With PET-MAD-S 1.6 (machine-learned potential), we obtain for ordered Ba0.5Sr1.5SH2 [Cm] a G_H of 32.63 GPa, a Young's modulus (Voigt–Reuss–Hill average) of 78.15 GPa, a highest zone-center phonon frequency of the computed cell of 916.2 cm⁻¹, a mixing energy relative to Ba2SH2 and Sr2SH2 in the P-3m1 structure of 10.63 meV/atom, a Poisson's ratio (Voigt–Reuss–Hill average) of 0.198 and a polycrystalline P-wave velocity of 4.964 km s⁻¹. Calculations on Ag2HgSiS3Te [Cm] with PBEsol yield a G_H of 16.15 GPa, a Young's modulus (Voigt–Reuss–Hill average) of 43.56 GPa, a Poisson's ratio (Voigt–Reuss–Hill average) of 0.348, a polycrystalline P-wave velocity of 3.426 km s⁻¹ and a transverse elastic wave velocity in the polycrystal of 1.653 km s⁻¹. Calculations on CaAs2 [Pnma] with PET-OMAD-S (machine-learned potential) yield a G_H of 32.40 GPa, a Young's modulus (Voigt–Reuss–Hill average) of 80.11 GPa, a Poisson's ratio (Voigt–Reuss–Hill average) of 0.236, a polycrystalline P-wave velocity of 4.440 km s⁻¹, a transverse elastic wave velocity in the polycrystal of 2.609 km s⁻¹ and an elastic Debye temperature θ_D of 306.9 K. With PET-OMat-S (machine-learned potential), we obtain for Cu3AgZn2Zr2Se8 [C2] a G_H of 13.27 GPa, a Young's modulus (Voigt–Reuss–Hill average) of 36.88 GPa, a highest zone-center phonon frequency of the computed cell of 260.7 cm⁻¹, a mixing energy relative to Cu2ZnZrSe4 and Ag2ZnZrSe4 in the Fmm2 structure of 3.019 meV/atom, a Poisson's ratio (Voigt–Reuss–Hill average) of 0.390 and a polycrystalline P-wave velocity of 3.721 km s⁻¹. Calculations on Hg3Se2Te [Cc] with Stillinger-Weber (force field) yield a G_H of 17.02 GPa, a Young's modulus (Voigt–Reuss–Hill average) of 45.68 GPa, a Poisson's ratio (Voigt–Reuss–Hill average) of 0.342, a polycrystalline P-wave velocity of 2.937 km s⁻¹, a transverse elastic wave velocity in the polycrystal of 1.440 km s⁻¹ and an elastic Debye temperature θ_D of 155.1 K. With PET-MAD-S 1.6 (machine-learned potential), we obtain for ordered Hf0.125Zr0.875Si [Cm] a G_H of 89.85 GPa, a Young's modulus (Voigt–Reuss–Hill average) of 219.0 GPa, a highest zone-center phonon frequency of the computed cell of 401.6 cm⁻¹, a mixing energy relative to HfSi and ZrSi in the Pnma structure of 1.440 meV/atom, a Poisson's ratio (Voigt–Reuss–Hill average) of 0.219 and a polycrystalline P-wave velocity of 6.375 km s⁻¹. With PET-MAD-S 1.6 (machine-learned potential), we obtain for K3Na3As2PH3 [R3] a G_H of 8.74 GPa, a Young's modulus (Voigt–Reuss–Hill average) of 22.68 GPa, a highest zone-center phonon frequency of the computed cell of 2204 cm⁻¹, a mixing energy relative to KNaPH and KNaAsH in the P3m1 structure of 0.464 meV/atom, a Poisson's ratio (Voigt–Reuss–Hill average) of 0.297 and a polycrystalline P-wave velocity of 3.741 km s⁻¹. Calculations on In2Al2BAs5 [R3m] with MACE-MPA-0 (machine-learned potential) yield a G_H of 24.41 GPa, a Young's modulus (Voigt–Reuss–Hill average) of 65.07 GPa, an elastic stiffness c11 of 102.4 GPa, an elastic stiffness c12 of 51.38 GPa, an elastic stiffness c13 of 38.60 GPa and an elastic stiffness c33 of 122.5 GPa. Calculations on BaZnS2 [P42/m] with MACE-MPA-0 (machine-learned potential) yield a G_H of 10.85 GPa, a Young's modulus (Voigt–Reuss–Hill average) of 28.25 GPa, an elastic stiffness c11 of 39.44 GPa, an elastic stiffness c12 of 9.95 GPa, an elastic stiffness c13 of 17.44 GPa and an elastic stiffness c33 of 49.61 GPa. Calculations on chalcopyrite AgGaTe2 with MACE-MPA-0 (machine-learned potential) yield a G_H of 14.39 GPa, a Young's modulus (Voigt–Reuss–Hill average) of 38.22 GPa, an elastic stiffness c11 of 48.81 GPa, an elastic stiffness c12 of 30.89 GPa, an elastic stiffness c13 of 31.65 GPa and an elastic stiffness c33 of 47.09 GPa. With PBEsol, we obtain for Sr2SbBr [I41/amd] a G_H of 17.48 GPa, a Young's modulus (Voigt–Reuss–Hill average) of 43.36 GPa, an elastic stiffness c11 of 80.52 GPa, an elastic stiffness c12 of 10.54 GPa, an elastic stiffness c13 of 9.83 GPa and an elastic stiffness c33 of 40.82 GPa. With SevenNet-0 (machine-learned potential), we obtain for ordered Al1.5Ga0.5SeSTe [P1] a G_H of 13.26 GPa, a Young's modulus (Voigt–Reuss–Hill average) of 32.47 GPa, a highest zone-center phonon frequency of the computed cell of 405.5 cm⁻¹, a mixing energy relative to Ga2SeSTe and Al2SeSTe in the Cc structure of 3.435 meV/atom, a Poisson's ratio (Voigt–Reuss–Hill average) of 0.224 and a polycrystalline P-wave velocity of 3.191 km s⁻¹.